Simulation summary

- the gas-phase dissociative ionization e⁻ + AlH2(SiH3) → AlH2 + SiH3⁺ + 2 e⁻: r²SCAN-D4//ωB97X-D3(BJ) (remark: not checked against measurements) thermochemical threshold at 0 K 11.08 eV
- gas-phase electron-impact dissociative ionization e + SiCl₂(OH)₂ → SiCl₂(OH)⁺ + OH + 2e: r²SCAN-D4//ωB97X-D3(BJ) (remark: not checked against measurements) thermochemical threshold at 0 K 13.04 eV